First-principles data

Formula  Symmetry  Case  Method  Remark  Maximum zone-center phonon frequency (no LO-TO splitting) [cm⁻¹]
SrAl2O4  P6322  -  rigid-ion Morse (force field)  without LO-TO splitting  930
Ta3Ru  P4/mmm  -  r2SCAN  without LO-TO splitting  201
NaCeS2  R-3m  -  MACE-MPA-0 (machine-learned potential)  without LO-TO splitting  233
ordered Ga0.4Al0.6Sb  R3m  under an applied pressure of 4 GPa  r2SCAN  without LO-TO splitting  353
Ba2BiInS5  Cmc2_1  -  HSE06  without LO-TO splitting  346
ordered MgSn0.5Ge0.5O3  C2/m  -  SevenNet-l3i5 (machine-learned potential)  without LO-TO splitting  655
CdSc3C  Pm-3m  -  PBEsol  without LO-TO splitting  391
LuSbI6  C2  +2% biaxial strain in the (001) plane, other dimensions held  rVV10  without LO-TO splitting  148
TiCoMo  Imma  -  PET-OMat-S (machine-learned potential)  without LO-TO splitting  335
YAuCuSi2  I-4m2  -  HSE06  without LO-TO splitting  494
NaAg3HfS4  P-43m  -  PBEsol  without LO-TO splitting  371
La2Ag2O5  C2/m  -  r2SCAN  without LO-TO splitting  556
YNi3Si2  Cmmm  -  PBEsol  without LO-TO splitting  472
CoNi2  I4/mmm  -  SevenNet-0 (machine-learned potential)  without LO-TO splitting  272
Mo2IrRh  P4/mmm  -  PET-MAD-S 1.6 (machine-learned potential)  without LO-TO splitting  194
L1₂-ordered Pt3Ag  -  -  PET-OMat-S (machine-learned potential)  without LO-TO splitting  186
Sn3Pb3Si2  P3m1  -  HSE06  without LO-TO splitting  409
Hf2PtS5Se  P3m1  +1% axial strain in the [1-100] direction  r2SCAN+D3(BJ)  without LO-TO splitting  335
Rh2NiZn4  I4/mmm  -  PBEsol  without LO-TO splitting  301
La2Rh2Sb  Immm  -  PBEsol  without LO-TO splitting  173
La3ZnGa2  P4/mmm  -  r2SCAN  without LO-TO splitting  126
Ca2PdNiZn  Imm2  +1.5% biaxial strain in the (001) plane  r2SCAN  without LO-TO splitting  207
HfMoGe4  C2/m  -  r2SCAN  without LO-TO splitting  225
MgPd5  Cmmm  +2.4% biaxial strain in the (001) plane, other dimensions held  PBEsol  without LO-TO splitting  247
D022 NbGa3  -  +0.8% axial strain in the [001] direction  HSEsol  without LO-TO splitting  259
ordered Cs0.5Rb0.5LiZnO2  C222  -2% axial strain in the [001] direction  PBEsol  without LO-TO splitting  566
Hf3ZrO  Pm-3m  -  PBEsol  without LO-TO splitting  459
Ir2CuZn  P4mm  +1.5% axial strain in the [100] direction  MACE-MPA-0 (machine-learned potential)  without LO-TO splitting  197
Rb2AuH5  I4mm  lattice parameters set to Cs2AuH5 values  PBEsol  without LO-TO splitting  2023
CTi2  P-3m1  -  r2SCAN  without LO-TO splitting  619
HfTi4S4Se6  P3m1  -  HSE06+D3(BJ)  without LO-TO splitting  399
MgSc2GeO6  P-3m1  -  SevenNet-l3i5 (machine-learned potential)  without LO-TO splitting  763